Simulation summary

crystal & symmetry & theory & density of states within about 0.2 eV of the Fermi energy [states/eV per atom] \\
\hline
CoNb2 & I4/mcm, No. 140 & vdW-DF3-opt2 & 0.900 \\